Calculated properties

Ba$_{15}$ZnO$_{4}$F$_{24}$ (space group Cm) by DFT (r2SCAN) -> ρ 4.75 g/cm³, energy relative to competing phases 97 meV/atom, crystal binding energy relative to isolated atoms 5.25 eV atom⁻¹
Sc$_{3}$S$_{2}$ (space group R$\bar{3}$m) by r2SCAN+rVV10 -> ρ 3.41 g/cm³, energy relative to competing phases 10 meV/atom, crystal binding energy relative to isolated atoms 5.48 eV atom⁻¹, Fermi-level density of states 0.55 per eV per atom
LuBi3O6 (space group R-3) by DFT (r2SCAN) -> ρ 8.86 g/cm³, energy relative to competing phases 66 meV/atom, crystal binding energy relative to isolated atoms 4.65 eV atom⁻¹
MgRu$_{2}$O$_{6}$ (space group P4$_{2}$/mnm) by r2SCAN+U -> ρ 5.59 g/cm³, energy relative to competing phases -19 meV/atom
CsK$_{2}$Cu$_{3}$As$_{2}$ (space group R$\bar{3}$m) by DFT (r2SCAN) -> ρ 4.40 g/cm³, energy relative to competing phases -19 meV/atom, crystal binding energy relative to isolated atoms 2.88 eV atom⁻¹
Tl$_{5}$Ag$_{4}$Te$_{4}$ (space group I4/m) by r2SCAN+rVV10 -> ρ 8.86 g/cm³, energy relative to competing phases 39 meV/atom, crystal binding energy relative to isolated atoms 2.86 eV atom⁻¹, Fermi-level density of states 0.15 per eV per atom
HfTeSe (space group P2$_{1}$/m) by r2SCAN+rVV10 -> ρ 7.44 g/cm³, energy relative to competing phases 10 meV/atom, crystal binding energy relative to isolated atoms 5.22 eV atom⁻¹, Fermi-level density of states 0.02 per eV per atom
Ba$_{16}$HfSn$_{7}$S$_{32}$ (space group P1) by r2SCAN+rVV10 -> ρ 4.37 g/cm³, energy relative to competing phases 12 meV/atom, crystal binding energy relative to isolated atoms 4.69 eV atom⁻¹
NaCaBi2 (space group P4/mmm) by DFT (r2SCAN) -> ρ 6.84 g/cm³, energy relative to competing phases 15 meV/atom, crystal binding energy relative to isolated atoms 2.58 eV atom⁻¹, Fermi-level density of states 0.27 per eV per atom
Cu$_{2}$BeSiTe$_{4}$ (space group I$\bar{4}$2m) by DFT (r2SCAN) -> ρ 5.58 g/cm³, energy relative to competing phases 35 meV/atom, crystal binding energy relative to isolated atoms 3.35 eV atom⁻¹
BaLaTe$_{4}$ (space group C2/m) by r2SCAN+rVV10 -> ρ 6.05 g/cm³, energy relative to competing phases 36 meV/atom, crystal binding energy relative to isolated atoms 4.25 eV atom⁻¹, Fermi-level density of states 0.36 per eV per atom
Ag$_{2}$CdSiS$_{4}$ (space group Pc) by r2SCAN+rVV10 -> ρ 4.58 g/cm³, energy relative to competing phases -10 meV/atom, crystal binding energy relative to isolated atoms 3.66 eV atom⁻¹
Zr$_{5}$BSb$_{3}$ (space group P6$_{3}$/mcm) by DFT (r2SCAN) -> ρ 7.64 g/cm³, energy relative to competing phases -13 meV/atom, crystal binding energy relative to isolated atoms 5.59 eV atom⁻¹, Fermi-level density of states 0.31 per eV per atom
GdCrTeO$_{6}$ (space group P$\bar{3}$1c) by DFT (r2SCAN) -> ρ 6.36 g/cm³, energy relative to competing phases -16 meV/atom, crystal binding energy relative to isolated atoms 5.30 eV atom⁻¹
Pd2AuBi (space group Fm-3m) by r2SCAN+rVV10 -> ρ 14.28 g/cm³, energy relative to competing phases 18 meV/atom, crystal binding energy relative to isolated atoms 3.98 eV atom⁻¹, Fermi-level density of states 0.33 per eV per atom
SrLaPtAs$_{2}$ (space group C2/m) by DFT (r2SCAN) -> ρ 7.53 g/cm³, energy relative to competing phases 86 meV/atom, crystal binding energy relative to isolated atoms 4.78 eV atom⁻¹, Fermi-level density of states 0.12 per eV per atom
Zn$_{4}$V$_{2}$O$_{9}$ (space group P2$_{1}$) by DFT (r2SCAN) -> ρ 4.67 g/cm³, energy relative to competing phases 8 meV/atom, crystal binding energy relative to isolated atoms 4.79 eV atom⁻¹
ZrNbO$_{4}$F (space group P222$_{1}$) by DFT (r2SCAN) -> ρ 4.75 g/cm³, energy relative to competing phases 37 meV/atom, crystal binding energy relative to isolated atoms 6.82 eV atom⁻¹
ZrTe$_{5}$ (zirconium pentatelluride) (space group Cmcm) by r2SCAN+rVV10 -> ρ 5.95 g/cm³, energy relative to competing phases -19 meV/atom, crystal binding energy relative to isolated atoms 3.66 eV atom⁻¹, Fermi-level density of states 0.03 per eV per atom [lab value: density = 6.102 g/cm³ (X-ray lattice constants)]
ordered Cd$_{0.2}$Zn$_{0.8}$S (space group P3m1) by DFT (r2SCAN) -> ρ 4.29 g/cm³, energy relative to competing phases 23 meV/atom, crystal binding energy relative to isolated atoms 3.08 eV atom⁻¹
In$_{2}$AlP$_{3}$ (space group I$\bar{4}$m2) by r2SCAN+rVV10 -> ρ 4.09 g/cm³, energy relative to competing phases 15 meV/atom, crystal binding energy relative to isolated atoms 3.75 eV atom⁻¹
Ni$_{5}$Al$_{3}$ (space group Cmmm) by DFT (r2SCAN) -> ρ 6.85 g/cm³, energy relative to competing phases -4 meV/atom, crystal binding energy relative to isolated atoms 4.81 eV atom⁻¹, Fermi-level density of states 0.48 per eV per atom [lab value: density = 6.7 g/cm³]
Hf$_{12}$ZrN$_{7}$ (space group R$\bar{3}$) by DFT (r2SCAN) -> ρ 12.79 g/cm³, energy relative to competing phases 94 meV/atom, crystal binding energy relative to isolated atoms 7.11 eV atom⁻¹, Fermi-level density of states 0.58 per eV per atom
nisbite (nickel diantimonide) by DFT (r2SCAN) -> ρ 7.92 g/cm³, energy relative to competing phases -22 meV/atom, crystal binding energy relative to isolated atoms 3.44 eV atom⁻¹, Fermi-level density of states 0.42 per eV per atom [lab value: density = 8.01 g/cm³ (marcasite, 298 K)]
Ti$_{2}$Sn$_{3}$ (space group Fmmm) by DFT (r2SCAN) -> ρ 7.02 g/cm³, energy relative to competing phases 253 meV/atom, crystal binding energy relative to isolated atoms 3.88 eV atom⁻¹, Fermi-level density of states 0.43 per eV per atom
Sr$_{2}$MoO$_{5}$ (space group P1) by r2SCAN+U -> ρ 4.44 g/cm³, energy relative to competing phases 70 meV/atom
ordered MgSiAs$_{0.5}$P$_{1.5}$ (space group C2) by DFT (r2SCAN) -> ρ 2.64 g/cm³, energy relative to competing phases 2 meV/atom, crystal binding energy relative to isolated atoms 3.72 eV atom⁻¹
ordered AgGa$_{0.5}$Al$_{0.5}$Te$_{2}$ (space group I$\bar{4}$) by r2SCAN+rVV10 -> ρ 5.64 g/cm³, energy relative to competing phases 0 meV/atom, crystal binding energy relative to isolated atoms 3.22 eV atom⁻¹
gamma-lithium thiophosphate by r2SCAN+rVV10 -> ρ 1.93 g/cm³, crystal binding energy relative to isolated atoms 3.67 eV atom⁻¹
YZr$_{3}$N$_{4}$ (space group R$\bar{3}$m) by DFT (r2SCAN) -> ρ 6.90 g/cm³, energy relative to competing phases 13 meV/atom, crystal binding energy relative to isolated atoms 6.99 eV atom⁻¹, Fermi-level density of states 0.29 per eV per atom
Au(SO$_{3}$)Br (space group P$\bar{1}$) by r2SCAN+rVV10 -> ρ 5.59 g/cm³, energy relative to competing phases 178 meV/atom, crystal binding energy relative to isolated atoms 3.46 eV atom⁻¹
ZrRhSi (space group Pnma) by DFT (r2SCAN) -> ρ 7.69 g/cm³, energy relative to competing phases -81 meV/atom, crystal binding energy relative to isolated atoms 6.43 eV atom⁻¹, Fermi-level density of states 0.61 per eV per atom